Within LDA, a neutral vacancy on the Hf sublattice (4-fold site) in Hf₂CoAuSn₂ (R3m) (24-atom cell) (remark: doubtful: the moment doesn't fit the electron count, so bands are partly filled on this k-mesh) is found to have a M_tot per cell of 0.667 Bohr magnetons and a maximum local spin moment of 0.477 Bohr magnetons.